Calculated properties

Within MS1, nickel substituting for tellurium in orthorhombic TeO2 (P212121) (12.5% Ni substitution) is found to have a total spin magnetic moment of the cell of 2 μ_B and a max. atomic spin moment ms of 1.696 μ_B.
A neutral As vacancy (site 6 of 6) in In3Ga4PAs6 (R3m) (42-atom cell) was studied in PBEsol (remark: doubtful: it relaxed to a cell whose proportions differ from the given one's by over 8%), where its total spin magnetic moment of the cell equals 0.750 μ_B and its max. atomic spin moment ms equals 0.066 μ_B.
B substituting for Si in AgAlSiO4 (I-4) (1 in 5) was studied in r2SCAN, where its total spin magnetic moment of the cell equals 1 μ_B and its max. atomic spin moment ms equals 0.137 μ_B.
Within LDA, tantalum substituting for hafnium in monoclinic CsRbAg2HfSe4 (P2) (1 of 4 replaced) (remark: doubtful: the moment doesn't fit the electron count, so bands are partly filled on this k-mesh) is found to have a total spin magnetic moment of the cell of 0.740 μ_B and a max. atomic spin moment ms of 0.396 μ_B.
Within r2SCAN+rVV10, Pt substituting for Ag in SrAgCrSe3 (P21/m) (1 in 4) is found to have a total spin magnetic moment of the cell of 11 μ_B and a max. atomic spin moment ms of 3.083 μ_B.
Within PBEsol, neutral manganese on the magnesium site (next to 10 Mg and 2 Mn) in hexagonal Mg14MnBi (P-6m2) (32-atom supercell) (remark: doubtful) is found to have a total spin magnetic moment of the cell of 10.16 μ_B.
Within SCAN+rVV10, neutral vanadium on the magnesium site (site 2 of 3) in tetragonal CaMg6VO8 (P4/mmm) (32-atom supercell) is found to have a total spin magnetic moment of the cell of 9.001 μ_B and a max. atomic spin moment ms of 2.612 μ_B.
Within r2SCAN, tin substituting for boron in chalcopyrite CuBS2 (1 of 8 replaced) is found to have a total spin magnetic moment of the cell of 1 μ_B and a max. atomic spin moment ms of 0.191 μ_B.
Cobalt substituting for aluminum in cubic TiCu2Al (Fm-3m) (1 of 8 replaced) was studied in r2SCAN (remark: doubtful), where its total spin magnetic moment of the cell equals 2.342 μ_B.
Neutral yttrium on the indium site (site 2 of 2) in rhombohedral CsYIn2Br6 (R3) (30-atom supercell) was studied in PBEsol, where its total spin magnetic moment of the cell equals 2 μ_B and its max. atomic spin moment ms equals 0.447 μ_B.
Within PBEsol, a neutral aluminum vacancy (site 3 of 6) in rhombohedral GaAl6P4As3 (R3m) (42-atom supercell) (remark: doubtful: the moment doesn't fit the electron count, so bands are partly filled on this k-mesh) is found to have a total spin magnetic moment of the cell of 0.750 μ_B and a max. atomic spin moment ms of 0.234 μ_B.
Ag substituting for Sr in rock-salt SrO (Fm-3m) (1 in 16) was studied in PBEsol (remark: doubtful), where its total spin magnetic moment of the cell equals 0.998 μ_B and its max. atomic spin moment ms equals 0.236 μ_B.
Within r2SCAN+D3(BJ), barium substituting for cesium in tetragonal CsKPdH4 (I-4m2) (1 of 4 replaced) (remark: doubtful) is found to have a total spin magnetic moment of the cell of 0.153 μ_B and a max. atomic spin moment ms of 0.009 μ_B.
Within HSE06, neutral copper on the chromium site in tetragonal Cu4CrSe4 (I-42m) (36-atom supercell) is found to have a total spin magnetic moment of the cell of 4.769 μ_B and a max. atomic spin moment ms of 3.156 μ_B.
Strontium substituting for barium in tetragonal Ba2CoSi2O7 (P-421m) (25% Sr substitution) was studied in r2SCAN, where its total spin magnetic moment of the cell equals 6 μ_B and its max. atomic spin moment ms equals 2.560 μ_B.
Within MS-PBEl, mercury substituting for sodium in N-phase NaNbO3 (1 of 8 replaced) is found to have a total spin magnetic moment of the cell of 0.999 μ_B and a max. atomic spin moment ms of 0.444 μ_B.
Within LDA, P substituting for S (next to 3 Bi) in Bi3SbS3Te3 (Cm) (1 in 9) (remark: doubtful) is found to have a total spin magnetic moment of the cell of 0.000 μ_B and a max. atomic spin moment ms of 0.000 μ_B.
Within r2SCAN+D3(BJ)-ATM, P substituting for O (2-fold site) in RbIO3 (Pmn21) (1 in 24) is found to have a total spin magnetic moment of the cell of 1 μ_B and a max. atomic spin moment ms of 0.496 μ_B.
Within r2SCAN, zinc substituting for germanium in scheelite ZrGeO4 (1 of 4 replaced) is found to have a total spin magnetic moment of the cell of 2 μ_B and a max. atomic spin moment ms of 0.308 μ_B.
A neutral antimony vacancy (site 2 of 3) in rhombohedral ordered GaP0.125As0.5Sb0.375 (R3m) (48-atom supercell) was studied in vdW-DF2 (remark: doubtful), where its total spin magnetic moment of the cell equals 0.066 μ_B and its max. atomic spin moment ms equals 0.005 μ_B.
Within r2SCAN, rhodium substituting for ruthenium in cubic RuCuAl (F-43m) (1 of 8 replaced) (remark: doubtful) is found to have a total spin magnetic moment of the cell of 0.906 μ_B.
Cobalt substituting for chromium in monoclinic Na2ScCrO4 (P2/m) (1 of 4 replaced) was studied in r2SCAN+rVV10, where its total spin magnetic moment of the cell equals 13 μ_B and its max. atomic spin moment ms equals 3.057 μ_B.
Within r2SCAN, neutral lithium in an interstitial position in orthorhombic RbAsO2 (Pbcm) (32-atom supercell) is found to have a total spin magnetic moment of the cell of 1 μ_B and a max. atomic spin moment ms of 0.146 μ_B.
Antimony substituting for calcium in orthorhombic CaV2O5 (Pmmn) (1 of 4 replaced) was studied in PBEsol (remark: doubtful), where its total spin magnetic moment of the cell equals 0.013 μ_B and its max. atomic spin moment ms equals 0.825 μ_B.